r2SCAN+rVV10 gives the reaction O-H* + SiMe3Cl + H2O → O-SiMe3* + HCl + H2O (first ligand exchange) on silanol-terminated SiO₂(101) in the α-cristobalite structure, αOH = 4.9 OH/nm² (single silanols only) (surface cell area 1.63 nm²) (remark: not checked against measurements) a pre-reaction co-adsorption energy of both molecules, negative for binding of -1.30 eV, a reaction energy from separated reactants to separated products of -0.22 eV, an energy of reaction from isolated reactants to isolated products, at the best site identified of -0.30 eV, an E_rxn with the gaseous product still adsorbed, relative to the separated reactants of -1.13 eV and a combined desorption energy of both gas-phase products of 0.90 eV. RPBE//r2SCAN+rVV10 gives the etch step (*Si)Si(OH)3 + H2O(g) + H2O(g) → *SiH + H2O(g) + Si(OH)4(g) (H2O breaking the last Si-Si back bond, with a second H2O as the proton's relay; once the site has reacted with 2 H2O) on Si₀.₅Ge₀.₅(100)(2×1) with two H per dimer (one on each atom) (site: Si, initial bonds (Å): O 1.63, O 1.64, O 1.65, Si 2.36, bond broken: 2.36 Å, cell area: 1.22 nm²) (remark: not checked against measurements; one random arrangement of the alloy) an E_coads (both molecules before reaction, negative when bound) of -0.40 eV. rev-vdW-DF2//r2SCAN+rVV10 gives the etch step (*Si)2(*SiH)SnF + HF(g) + H2O(g) → (*Si)(*SiH)SnF2 + *SiH + H2O(g) (HF breaking the Sn-Si back bond, with H2O as the proton's relay; Sn in place of the reacting Si atom) on Si(100)-(2×1):H with one H on each dimer atom (surface unit cell of 1.18 nm²) (remark: not checked against measurements) an E_coads of both molecules before reaction (negative if bound) of -1.05 eV, a reaction energy from the separated reactants to the separated products of -0.05 eV, an energy change from the separated reactants to the products as adsorbed, desorption not included of -0.52 eV and a ΔE_des of the gaseous product of 0.48 eV. RPBE//r2SCAN+rVV10 predicts that the etch step (*N)2(*NH)SiF + HF(g) + H2O(g) → (*N)(*NH)SiF2 + *NH + H2O(g) (HF breaking the Si-N back bond (to *N), with H2O as the proton's relay) on Si₃N₄ (amorphous, surface NH₂: 4.3 nm⁻², surface NH: 4.3 nm⁻²) (at the Si atom initially bonded to one F (1.61 Å) and three N (1.70, 1.78, 1.82 Å), 1.78 Å bond cleaved, 1.16 nm² surface cell) (remark: not checked against measurements; one patch of a glass that a learned potential made; one site of one small amorphous model; the surface is metastable, as it has a lower form) has an E_coads (both molecules before reaction, negative when bound) of -0.69 eV and an energy of reaction for the most favourable site examined, with reactants and products at infinite separation of -1.71 eV. r2SCAN+rVV10 predicts that the etch step (*Ge)2(*GeH)GeH + HF(g) + H2O(g) → (*Ge)(*GeH)GeHF + *GeH + H2O(g) (HF breaking the Ge-Ge back bond, with H2O as the proton's relay) on H-terminated Ge(100)-(2×1) (one H per dimer atom) (1.28 nm² supercell) (remark: not checked against measurements) has an E_coads (both molecules before reaction, negative when bound) of -0.85 eV, a reaction energy from separated reactants to separated products of 0.36 eV, an energy of reaction from infinitely separated reactants to surface-bound products prior to desorption of -0.11 eV and a desorption energy E_des of the volatile product of 0.47 eV.